- Si dangling bond (back-bonded to two Ge and one O) near the HfO₂/SiO₂/Si₀.₇₅Ge₀.₂₅(001) interface with Si₀.₇₅Ge₀.₂₅ strained to Si, 0.4 Å into the Si0.75Ge0.25 from interface 4, the lower (001) face of Si0.75Ge0.25 against SiO2, total charge 0, reaction: Si-F + H2O → Si-OH + HF: HISS + transition-state theory with a kT/h prefactor (remark: one path at one site in one model; not checked against measurements) log10 of the zero-point-corrected reverse rate per second (at 125 °C) 8.8, log10 of the zero-point-corrected reverse rate per second (at 400 °C) 10.7